Computed values

Within r²SCAN, Ca1 Cu2 Eu1 Sb2 (P-3m1) is found to have a field gradient Vzz (Sb) of -6.46 ×10²¹ V/m², a field gradient's asymmetry (Sb) of 0.00, a quadrupole coupling size (Sb) of 84.8 MHz and a highest NQR line (Sb) of 25.4 MHz. Nb1 S4 Se2 Ta2 (P3m1) was studied in r²SCAN+rVV10, where its resistivity times mean free path along worst axis equals 163 ×10⁻¹⁶ Ω m² and its spin polarisation of current equals 24 %.